DFT results

- (010)-oriented LaY3S6 surface (#11), 7.9 Å thick film: SG4 (remark: doubtful: it includes the strain energy of another functional's geometry) surface energy γ 0.81 J m⁻²
- CaGeO3 perovskite (Pnma), (100) surface, 5.3 Å film: DFT-HSE06 surface energy γ 0.87 J m⁻²
- ScRhGe (Pnma), (010) surface, 6.2 Å film: DFT-PBEsol surface energy γ 1.88 J m⁻²
- Fr2NaAsBr6 (Fm-3m), (110) surface, 11.7 Å film: DFT-PBEsol surface energy γ 0.15 J m⁻²
- (100)-oriented LaCo2Ga5 surface (#71), 7.9 Å thick film: DFT-r2SCAN surface energy γ 1.38 J m⁻²
- (101)-oriented La2Au2Al surface (#127), 10.8 Å thick film: DFT-HSE06 (remark: doubtful: it includes the strain energy of another functional's geometry) surface energy γ 0.96 J m⁻²
- (100)-oriented MgRh2Zn2 surface (#127), 13.8 Å thick film: DFT-PBEsol surface energy γ 1.69 J m⁻²
- (001)-oriented Ti2Te3 surface (#12), 17.3 Å thick film: DFT-r2SCAN surface energy γ 0.32 J m⁻²
- (11-20)-oriented Y2TeS surface (#160), 4.0 Å thick film: MS-PBEl (remark: doubtful: it includes the strain energy of another functional's geometry) surface energy γ 0.75 J m⁻²
- (010)-oriented PdAg4Sn surface (#12), 8.5 Å thick film: mBEEF (remark: doubtful: it includes the strain energy of another functional's geometry) surface energy γ 0.76 J m⁻²
- (10-11)-oriented BaCaBiBr surface (#166), 4.5 Å thick film: HISS (remark: doubtful: it includes the strain energy of another functional's geometry) surface energy γ 0.37 J m⁻²
- (110)-oriented LaN2 surface (#225), 8.1 Å thick film: DFT-HSE06 (remark: doubtful: it includes the strain energy of another functional's geometry) surface energy γ -3.21 J m⁻²
- (100)-oriented In3Sn surface (#139), 7.0 Å thick film: DFT-PBEsol surface energy γ 0.47 J m⁻²
- (001)-oriented Hf2NiC surface (#63), 5.1 Å thick film: DFT-PBEsol surface energy γ 2.86 J m⁻²
- (010)-oriented Ag3SeF2 surface (#71), 5.2 Å thick film: SevenNet-0 (machine-learned potential) surface energy γ 0.29 J m⁻²
- (001)-oriented orthorhombic CaTiO3 surface (#62), 10.7 Å thick film: rigid-ion Morse (force field) surface energy γ 1.67 J m⁻²